DFT results

We ran SG4 on Nb2Co (space group #140) and found that its density of states within about 0.2 eV of the Fermi level is 0.884 states/eV per atom. We ran BEEF-vdW on Co4Pd3Ni3 (space group #156) (+2% uniaxial strain along [11-20], other dimensions held) and found that its density of states within about 0.2 eV of the Fermi level is 1.179 states/eV per atom, its spin polarisation near the Fermi level is -72.18 % and its largest spin moment on one atom is 1.864 μB. We ran LDA on YPd5Te (space group P4/mmm) and found that its density of states within about 0.2 eV of the Fermi level is 0.418 states/eV per atom. We ran PBEsol on GdMnSi (space group #129) and found that its density of states within about 0.2 eV of the Fermi level is 0.658 states/eV per atom, its spin polarisation near the Fermi level is -3.11 % and its largest spin moment on one atom is 6.908 μB. We ran r²SCAN+rVV10 on Pt8Ge (space group #139) and found that its density of states within about 0.2 eV of the Fermi level is 0.975 states/eV per atom. When Co2AlSn2 (space group P-3m1) (-1% biaxial strain in the (10-10) plane) is calculated with r²SCAN, the density of states within about 0.2 eV of the Fermi level is 0.332 states/eV per atom, the energy relative to the unstrained cell is 2.614 meV/atom and the mean in-plane stress, positive in tension is -2.658 GPa. When Sc5BiSe4 (space group #71) is calculated with r²SCAN, the density of states within about 0.2 eV of the Fermi level is 0.562 states/eV per atom. When CoPd4Ni2Cu (space group #99) is calculated with r²SCAN, the density of states within about 0.2 eV of the Fermi level is 0.957 states/eV per atom, the spin polarisation near the Fermi level is -67.36 % and the largest spin moment on one atom is 2.204 μB. When Ni6AgAu (space group P4/mmm) (spins ferromagnetic) is calculated with PBEsol, the density of states within about 0.2 eV of the Fermi level is 1.509 states/eV per atom, the spin polarisation near the Fermi level is -75.86 % and the largest spin moment on one atom is 0.564 μB. We ran r²SCAN+rVV10 on nickel(II) oxide (space group #87) and found that its density of states within about 0.2 eV of the Fermi level is 0.495 states/eV per atom. We ran LDA (VWN) on GaBiSe2Te (space group #156) (+1.6% biaxial strain in the (0001) plane) and found that its density of states within about 0.2 eV of the Fermi level is 0.091 states/eV per atom. When LaZnAl (space group P63mc) (+1.12% shear strain between [11-20] and [1-100]) is calculated with PBEsol (remark: doubtful: the average over energy may be far from the value at the Fermi level itself, and can even change the other way), the density of states within about 0.2 eV of the Fermi level is 0.268 states/eV per atom. When Fe2PtNi5 (space group Cmmm) is calculated with PBEsol, the density of states within about 0.2 eV of the Fermi level is 0.795 states/eV per atom, the spin polarisation near the Fermi level is -59.50 % and the largest spin moment on one atom is 2.897 μB. When Sc3RuGa2Zn3 (space group P-62m) is calculated with r²SCAN, the density of states within about 0.2 eV of the Fermi level is 0.841 states/eV per atom, the shear modulus (Hill average) is 34.58 GPa, the Young's modulus (Hill average) is 92.64 GPa, the elastic constant C11 is 130.3 GPa, the elastic constant C12 is 71.13 GPa and the elastic constant C13 is 84.36 GPa. We ran PBEsol on Y2CoNi4Si3 (space group #115) and found that its density of states within about 0.2 eV of the Fermi level is 0.826 states/eV per atom, its spin polarisation near the Fermi level is -21.04 % and its largest spin moment on one atom is 1.493 μB. We ran HSE06 on AuPb4P2 (space group #12) and found that its density of states within about 0.2 eV of the Fermi level is 0.274 states/eV per atom.